Compound, Symmetry, Case, Theory, Remark, ΔEf [eV/atom]
GaAlS3, No. 36, "two-dimensional structure, 1 layer thick", r²SCAN+D3(BJ), -, -1.07
SrCa3Sn2O8, No. 38, -, RPA@r²SCAN, -, -2.64
Ti6ZnAs2, No. 189, -, DFT (LDA), doubtful: it includes the strain energy of another functional's geometry, -0.64
Y2TaNbO8, P2, -, DFT (LDA), doubtful: it includes the strain energy of another functional's geometry, -3.62
SrCaAg4Al4, Imma, -, DFT-PBEsol, -, -0.27
Sr2MgPd4Sb3, No. 115, -, r²SCAN+SOC, doubtful: it includes the strain energy of another functional's geometry, -0.86
Ti3TaCoAl5, No. 99, -, PET-OMat-S (machine-learned potential), -, -0.41
Mg2Pt3Pd8, No. 2, -, rev-vdW-DF2, doubtful: it includes the strain energy of another functional's geometry, -0.29
Cd5S2Se3, No. 8, -, DFT-r2SCAN, -, -0.77
Cd4FeOTe2Se2, C2, -, DFT-r2SCAN, -, -0.60
Ga6P5As, No. 5, -, rVV10, doubtful: it includes the strain energy of another functional's geometry, -0.39
Cs2SbOF5, No. 107, -, PBEsol+D3(BJ), doubtful: it includes the strain energy of another functional's geometry, -2.48
Pu2Zn3Pd, R-3m, -, DFT-PBEsol, not the ground state, -0.39
Mg6Y6PdPtAg2Al2, No. 174, -, DFT-HSE06, doubtful: it includes the strain energy of another functional's geometry, -0.55
CuCd2InS4, No. 121, -, PET-OMat-S (machine-learned potential), -, -0.56
CsZn2BO3Cl2, No. 155, -, PBEsol+D3, -, -1.95
Al2Ga4SeS5, No. 8, -, PBEsol+D3(BJ), doubtful: it includes the strain energy of another functional's geometry, -0.73
Li2PbGeS2Se2, No. 3, -, DFT-r2SCAN, -, -0.91
CuAgAl2S3Te, No. 1, -, PET-MAD-S 1.6 (machine-learned potential), -, -0.79
Li4SnSiS6, No. 1, -, DFT-HSE06, -, -1.07
MgTaIr2, No. 123, -, DFT-r2SCAN, -, -0.63
Ta2Ti2Cu3, P3m1, -, DFT-PBEsol, -, -0.04
La3YPo4, No. 221, -, DFT-r2SCAN, -, -1.38
HfZrSn, No. 129, -, DFT (LDA), doubtful: it includes the strain energy of another functional's geometry, -0.46